Simulation summary

| Crystal | System | Functional | Calculated minimum vertical band gap [eV] |
|---|---|---|---|
| 2H delafossite silver aluminium oxide | under 8 GPa pressure | GGA-PBE | 2.802 |